Calculations on V_Ga at the Ga core of the 90° Shockley partial dislocation in gallium(III) antimonide (F-43m) (Burgers vector 1/6⟨112⟩, line along ⟨110⟩, glide plane (111), core structure: glide set, with the double-period reconstruction, one defect per 17.3 Å of line) with r²SCAN (remark: not checked against measurements; includes the potential of a charged line, which depends on the cell) yield a (+1/0) transition level above the bulk valence band maximum for the defect at the dislocation core of 0.21 eV and a (0/-1) transition level above the bulk valence band maximum for the defect at the dislocation core of 0.26 eV.